* c-Si, Ge–vacancy defect pair (Ge_Si–V_Si), charge +1, spin 1/2, about Cs symmetry, nucleus: Si with 3 Si at 2.34 to 2.37 Å and 1 Ge at 2.40 Å, 5.99 Å from the atom with the most spin: PBEsol on HSE06 geometries (remark: sensitive to the k-mesh; the isotropic part lacks core polarization) isotropic part of the ²⁹Si hyperfine tensor -14.2 MHz, anisotropic HF interaction constant b for ²⁹Si (defined by A∥ = a + 2b) -4.88 MHz
* 4H-SiC, vacancy–H defect pair (V_C–H_i), 4H polytype, charge 0, spin 1/2, on the quasi-cubic site of C, about Cs symmetry, nucleus: Si with 4 C at 1.88 to 1.91 Å, 6.25 Å from the atom with the most spin: r2SCAN on HSE06 geometries (remark: the isotropic part lacks core polarization) isotropic part of the ²⁹Si hyperfine tensor -18.3 MHz, anisotropic HF interaction constant b for ²⁹Si (defined by A∥ = a + 2b) -2.10 MHz
* β-Si3N4, C-on-N substitution, charge 0, spin 1/2, on the N site with 3 Si at a mean 1.73 Å, about C3h symmetry, nucleus: Si with 4 N at 1.73 to 1.74 Å, 3.38 Å from the atom with the most spin, mean of 6 alike: hybrid DFT (HSE06) (remark: the isotropic part lacks core polarization) isotropic part of the ²⁹Si hyperfine tensor 1.51 MHz, anisotropic HF interaction constant b for ²⁹Si (defined by A∥ = a + 2b) -0.53 MHz
* HfSiO4 (I41/amd), F-on-O substitution, charge 0, spin 1/2, about Cs symmetry, nucleus: Si with 3 O at 1.61 to 1.62 Å and 1 Si at 2.66 Å, with the most spin: hybrid DFT (HSE06) (remark: this charge is never the stable one; the isotropic part lacks core polarization) isotropic part of the ²⁹Si hyperfine tensor -802 MHz, anisotropic HF interaction constant b for ²⁹Si (defined by A∥ = a + 2b) -49.2 MHz
* Si2N2O (Cmc21), vacancy of O next to interstitial H, charge -2, spin 1/2, about C1 symmetry, nucleus: Si with 1 O at 1.65 Å and 3 N at 1.69 to 1.76 Å, 3.4 Å from the atom with the most spin: r2SCAN on HSE06 geometries (remark: the isotropic part lacks core polarization) isotropic part of the ²⁹Si hyperfine tensor -41.3 MHz, anisotropic HF interaction constant b for ²⁹Si (defined by A∥ = a + 2b) -1.36 MHz
* low quartz (SiO2), Al–H defect pair (Al_Si–H_i), charge +1, spin 1/2, about C1 symmetry, nucleus: Si with 4 O at 1.60 to 1.61 Å, 3.66 Å from the atom with the most spin: r2SCAN on HSE06 geometries (remark: HSE06, which gave the structure, may spread the hole too far; the isotropic part lacks core polarization) isotropic part of the ²⁹Si hyperfine tensor 11.4 MHz, anisotropic HF interaction constant b for ²⁹Si (defined by A∥ = a + 2b) -0.38 MHz